Simulation summary

Crystal  Symmetry  System  Functional  Result
MgCrTeO$_6$  P$\bar{3}$1c, #163  -  r2SCAN meta-GGA  mean Bader basin volume (Mg) 4.4 Å³; mean Bader basin volume (Cr) 7.3 Å³; mean Bader basin volume (Te) 8.5 Å³; mean Bader basin volume (O) 11.9 Å³
LiZnPO$_4$·H$_2$O  Pna2$_1$, #33  -  r2SCAN meta-GGA  hole mass (along b) 7.3 m_e; hole mass (along a) 11 m_e; hole mass (along c) 14 m_e
Cs2KAsO4  P21/m  -  r2SCAN meta-GGA  electrons per atom (filled shells, As 4p) 1.2; band centre from the valence band top (filled shells, As 4p) -3.54 eV; electrons per atom (filled shells, O 2p) 5.1; band centre from the valence band top (filled shells, O 2p) -1.31 eV
In(NH$_3$)$_3$Cl$_3$  P$\bar{1}$, #2  -  r2SCAN+rVV10  electron mass (at 7° from the normal to the ac plane) 0.45 m_e; electron mass (at 3° from [10−1]) 0.52 m_e; electron mass (at 29° from [101]) 0.60 m_e
CsMnPO$_3$F$_3$  C222$_1$, #20  -  r2SCAN+U  energy above hull 7 meV/atom; density 3.77 g/cm³
Cu$_6$ZnIn  P$\bar{6}$m2, #187  -  r2SCAN meta-GGA  resistivity times mean free path along worst axis 9.96 ×10⁻¹⁶ Ω m²
Li2PbSnBr6  R3  -  r2SCAN shifted to the HSE06 gap + spin-orbit coupling  refractive index at 589 nm (across c) 2.30; refractive index at 589 nm (along c) 2.24
Mg$_2$Ir$_2$Ge  Immm, #71  -  r2SCAN meta-GGA  volume 17.0 Å³/atom
Zr2Ir9Zn  P4/mmm  -  r2SCAN meta-GGA  mean Bader charge (Zr) 1.86 e; mean Bader charge (Ir) -0.49 e; mean Bader charge (Zn) 0.72 e
C6H12O14P2Zn  P-1  -  r2SCAN+rVV10  bulk over shear modulus 1.70; longitudinal sound speed 4.72 km/s; transverse sound speed 2.71 km/s; mean sound speed 3.01 km/s; Debye temperature 431 K; minimum lattice thermal conductivity 1.3 W/(m K)
SrAu$_4$Ga  Cmcm, #63  -  r2SCAN meta-GGA  formation energy -0.44 eV/atom
HfNiIrSn  F$\bar{4}$3m, #216  Mössbauer signal from 193Ir nuclei  r2SCAN meta-GGA  isomer shift against Ir metal (Ir) 0.52 mm/s; quadrupole splitting (Ir) 0.00 mm/s
Rh$_2$IrIn$_3$  Cmmm, #65  -  r2SCAN meta-GGA  colour CIELAB (L*) 74; colour CIELAB (a*) 2; colour CIELAB (b*) 5; colour CIELAB (C*) 6
CaSc$_3$Ru$_2$  P4/mmm, #123  -  r2SCAN meta-GGA  electrons per atom (filled shells, Sc 3d) 1.8; band centre from the Fermi level (filled shells, Sc 3d) -1.74 eV; electrons per atom (filled shells, Ru 4d) 7.6; band centre from the Fermi level (filled shells, Ru 4d) -1.97 eV
Ba$_2$Zn$_3$Al$_4$Si  P$\bar{4}$m2, #115  -  r2SCAN meta-GGA  interband ε2 (0.5 eV) 79; interband ε2 (0.75 eV) 49; interband ε2 (1 eV) 28; interband ε2 (1.25 eV) 18; interband ε2 (1.5 eV) 18; interband ε2 (2 eV) 23
PbCdF$_6$  P$\bar{3}$1c, #163  -  r2SCAN meta-GGA  electron mass (in the ab plane) 0.65 m_e; electron mass (along c) 0.57 m_e